Calculated properties

With r²SCAN+rVV10 with PBEsol's Born charges and ε∞, we obtain for Sn-substituted rutile TiO2 (5 Sn_Ti per 8-f.u. cell) (one quasi-random cell, stress-free, space group Imm2, the ideal rutile cell's axes a ≤ b, single domain at 0 K and fixed strain) (remark: this method missed its lab check; the cell is polar, so this may be a frozen ferroelectric's response; undoped rutile TiO2 comes out much too soft) a mean static relative permittivity of 30.4, a total (electronic + ionic) dielectric constant along a of 33.3, a zero-frequency dielectric constant for E ∥ b of 33.3 and a static permittivity ε_c of 24.6.
With r²SCAN, we obtain for monoclinic (P21/c) ZrO2 (clamped to the polar phase's (001) plane at -1% biaxial strain, in its own lowest orientation) (remark: not checked against measurements) a mean strain-clamped static permittivity, electronic plus ionic of 19.6, a clamped static out-of-plane κ for the long axis along the film normal and the 2-fold axis in the film plane of 16.4, a ⟨ε_∞⟩ of 4.89, a lowest eigenvalue of the clamped static dielectric tensor of 16.1, an intermediate principal low-frequency dielectric constant at constant strain, ionic plus electronic of 21.0 and a highest principal component of the static clamped-strain permittivity of 21.7.
Calculations on tetragonal (P42/nmc) ZrO2 with Ti on 12.5% of the cation sites (clamped to the polar phase's (001) plane at -2% biaxial strain, in its own lowest orientation, one quasi-random Zr28Ti4O64 cell) with GGA-PBEsol (remark: the same calculation in r2SCAN+rVV10 missed its lab check) yield a mean strain-clamped static permittivity, electronic plus ionic of 51.0, a static ε^S_33 in the film frame, with the fourfold axis in the film plane of 74.7, a lowest eigenvalue of the clamped static dielectric tensor of 20.7, an intermediate principal low-frequency dielectric constant at constant strain, ionic plus electronic of 55.8 and a highest principal component of the static clamped-strain permittivity of 76.4.
Calculations on monoclinic (P21/c) ZrO2 with Ge on 6.25% of the cation sites (clamped to the polar phase's (001) plane at -3% biaxial strain, in its own lowest orientation, one quasi-random Zr30Ge2O64 cell) with r²SCAN (remark: not checked against measurements) yield a mean strain-clamped static permittivity, electronic plus ionic of 19.3, a clamped static out-of-plane κ for the long axis along the film normal and the 2-fold axis in the film plane of 16.2, a ⟨ε_∞⟩ of 4.84, a lowest eigenvalue of the clamped static dielectric tensor of 16.0, an intermediate principal low-frequency dielectric constant at constant strain, ionic plus electronic of 20.5 and a highest principal component of the static clamped-strain permittivity of 21.4.
Calculations on tetragonal (P42/nmc) HfO2 with Gd on 6.25% of the cation sites and compensating vacancies on 1.56% of the O sites (clamped to the polar phase's (111) plane at +1% biaxial strain, in its own lowest orientation, one quasi-random Hf30Gd2O63 cell) with r²SCAN+rVV10 (remark: this method missed its lab check; the tetragonal cell is distorted, and is tetragonal only on average) yield a mean strain-clamped static permittivity, electronic plus ionic of 31.8, a clamped out-of-plane static dielectric constant, with the fourfold axis tilted about 55° from the normal of 27.3, a lowest eigenvalue of the clamped static dielectric tensor of 19.5, an intermediate principal low-frequency dielectric constant at constant strain, ionic plus electronic of 32.2 and a highest principal component of the static clamped-strain permittivity of 43.7.
Calculations on t-ZrO2:Ga (P42/nmc) with 12.5% Ga on the cation sublattice and 3.12% charge-compensating V_O on the O sublattice (coherent with the (001) plane of the polar phase at 0% biaxial strain, in its own most stable orientation, one SQS supercell (Zr28Ga4O62)) with r²SCAN+rVV10 (remark: this method missed its lab check; the tetragonal cell is distorted, and is tetragonal only on average) yield a mean strain-clamped static permittivity, electronic plus ionic of 30.8, a static ε^S_33 in the film frame, with the fourfold axis in the film plane of 34.3, a lowest eigenvalue of the clamped static dielectric tensor of 23.0, an intermediate principal low-frequency dielectric constant at constant strain, ionic plus electronic of 33.5 and a highest principal component of the static clamped-strain permittivity of 35.8.
Calculations on polar orthorhombic (Pca21) HfO2 with Ti on 18.8% of the cation sites (stress-free, one quasi-random Hf26Ti6O64 cell) with GGA-PBEsol yield a mean strain-clamped static permittivity, electronic plus ionic of 28.9, a static dielectric tensor component ε_11 at fixed strain, with 1 along the long axis a of 25.0, a static dielectric constant along b at fixed strain of 32.6 and a clamped static relative permittivity along the polar axis c of 29.0.
Calculations on ZrO2:Ca (6.25 cat%) in the monoclinic P21/c phase with compensating V_O on 3.12% of sites (zero stress, one Zr30Ca2O62 special quasirandom structure (SQS)) with GGA-PBEsol yield a mean strain-clamped static permittivity, electronic plus ionic of 20.1, a lowest eigenvalue of the clamped static dielectric tensor of 17.2, an intermediate principal low-frequency dielectric constant at constant strain, ionic plus electronic of 20.9 and a highest principal component of the static clamped-strain permittivity of 22.2.